Simulation summary

- In3Sc2YSe6 [C2/m], Cl_Se defect (site 1 of 2), substituted fraction x = 1/18: HSE06 (remark: doubtful: the cells may differ in a second way, such as a distortion that only some of them made, so their differences needn't come from the stated change) computed largest eigenvalue gap in the neighborhood of the Fermi level 1.132 eV
- LaCaS2, (110)-cut slab, slab thickness ca. 12 Å, Miller indices {100} in the underlying cubic lattice, Sr substitution at the outermost Ca positions: HSEsol WF 1.70 eV